Computed values

- CdMnBa2O4 (No. 123), (001) plane strained biaxially by +2.4%: DFT-PBEsol DOS near EF (about ±0.4 eV) 0.160 states/eV per atom, maximum site-projected spin moment 2.374 μB, mean in-plane normal stress in the tension-positive convention 4.125 GPa